{"formula": "β-silicon carbide", "case": "(110) surface, H-terminated 18.6 Å slab", "xc": "MACE-MPA-0 (machine-learned potential)", "E_surf with the bulk solid and H2 molecules as reference states [J/m²]": -0.394}
{"formula": "Hf3ZrMoWN6", "sg": "R3", "case": "point defect V_Zr[0], 48 atoms per supercell", "xc": "r2SCAN", "remark": "doubtful: the cell's symmetry or starting geometry may have kept it from a lower structure", "maximum atomic displacement in the host lattice [Å]": 0.261}
{"formula": "silica", "sg": "Ima2", "xc": "PBEsol", "a [Å]": 9.877, "unit cell dimension b [Å]": 8.572, "lattice constant c [Å]": 5.123}
{"formula": "TiWO5", "sg": "Pmn21", "case": "(100) surface, t_film = 3.8 Å", "xc": "vdW-DF-C09", "remark": "doubtful: it includes the strain energy of another functional's geometry", "specific surface energy [J/m²]": 0.7}
{"formula": "Li2CaSi", "sg": "P4/mmm", "case": "(110) surface, t_film = 7.5 Å", "xc": "PBE", "specific surface energy [J/m²]": 0.4}
{"formula": "HfTiN2", "sg": "P-6m2", "case": "(11-20) surface, 6.0 Å film", "xc": "PET-MAD-S 1.6 (machine-learned potential)", "specific surface energy [J/m²]": 2.8}
{"formula": "Ru2B3", "sg": "P63/mmc", "case": "point defect V_Ru[0], 40-atom supercell, B-rich conditions", "xc": "PET-OMAD-S (machine-learned potential)", "defect formation energy [eV]": 3.1}
{"formula": "Ti2SiGe", "sg": "P21/m", "case": "(010) surface, t_film = 9.1 Å", "xc": "r2SCAN", "electron work function [eV]": 4.0}